Na2CdSe2 (I-42d) (element: Na) was studied in PET-MAD, harmonic (on a structure that the potential relaxed and DFT didn't), where its lowest optical phonon at Γ (negative if imaginary) by a learned potential equals -46 cm⁻¹, its highest phonon at Γ without the LO shift by a learned potential equals 201 cm⁻¹, its lowest phonon among the waves that double the cell (negative if imaginary) by a learned potential equals -54 cm⁻¹, its most imaginary phonon (negative, or 0 if there is none) by a learned potential equals -54 cm⁻¹ and its top of the phonon spectrum by a learned potential equals 221 cm⁻¹.